Computed values

Within PBEsol on HSE06 geometries, C on O's site next to Sn on Hf's site in monoclinic HfO2 in P21/c (charge +1, spin 1/2, on the O site with 3 Hf at a mean 2.08 Å, about C1 symmetry, nucleus: O with 1 C at 1.41 Å and 2 Hf at 2.13 to 2.22 Å, 1.41 Å from the atom with the most spin) (remark: this charge is never the stable one) is found to have an isotropic ¹⁷O hyperfine constant A_iso of -2.27 MHz, a ¹⁷O dipolar hyperfine coupling T (A∥ = a_iso + 2T) of -13.3 MHz and a net unpaired spin inside the atomic Voronoi polyhedron of 0.087 electrons. A La_Hf center in hafnon (HfSiO₄) (charge 0, spin 1/2, about C1 symmetry, nucleus: O with 1 Si at 1.59 Å, 1 Hf at 2.11 Å and 1 La at 2.45 Å, 2.41 Å from the atom with the most spin) was studied in PBEsol on HSE06 geometries (remark: the defect's images may have set the spin's place), where its isotropic ¹⁷O hyperfine constant A_iso equals -2.84 MHz, its ¹⁷O dipolar hyperfine coupling T (A∥ = a_iso + 2T) equals -18.0 MHz, its eQV_zz/h at the ¹⁷O nucleus equals 3.49 MHz and its net unpaired spin inside the atomic Voronoi polyhedron equals 0.108 electrons.